Calculated properties

With r²SCAN, we obtain for a cobalt interstitial defect in GaAl3P4 (P-43m) (chemically ordered alloy) a distance from the Co atom to its nearest neighbour, Al (charge +1) of 2.47 Å and a distance from the Co atom to its nearest neighbour, P (charge 0) of 2.37 Å.